compound, method, remark, result
gas-phase reaction Al(CH3CH(CH2)CH3)2(CH3O) → Al(CH3O) + CH3CH(CH3)CH2CH2CH(CH3)CH3, r2SCAN-D4//PBE0-D3(BJ), not checked against measurements, molar reaction enthalpy at 298 K 96.7 kJ/mol
the gas-phase reaction SiH3(NHiPr) → SiH4 + HN=CMe2, ωB97M(2)//PBE0-D3(BJ), not checked against measurements, enthalpy change of the reaction at 298 K 120.7 kJ/mol
gas-phase reaction AlH(CH3)I → AlH(CH3) + I, r2SCAN-D4//PBE0-D3(BJ), not checked against measurements, molar reaction enthalpy at 298 K 348.1 kJ/mol
gas-phase reaction Si(tBu)F3 → SiHF3 + Me2C=CH2, r2SCAN-D4//PBE0-D3(BJ), not checked against measurements, enthalpy change of the reaction at 298 K 120.2 kJ/mol
gas-phase abstraction pathway from MoF₆ + H to MoF₅ + HF, r2SCAN-D4//ωB97X-D3(BJ), the same calculation in ωB97M-V missed its lab check on transition metals' reaction enthalpies, ΔH of reaction at 298 K -141.6 kJ/mol
the gas-phase reaction WBr6 + H2 → WHBr5 + HBr, CCSD(T)//PBE0-D3(BJ), not checked against measurements, enthalpy change of the reaction at 298 K 46.5 kJ/mol
gas-phase reaction Al(CH2CHCH2)I2 → AlI + CH2CHCH2I, RPBE//PBE0-D3(BJ), not checked against measurements, molar reaction enthalpy at 298 K 210.5 kJ/mol
the gas-phase reaction CH2NCCH → CHCNCH + H, optB88-vdW//PBE0-D3(BJ), -, molar reaction enthalpy at 298 K 400.0 kJ/mol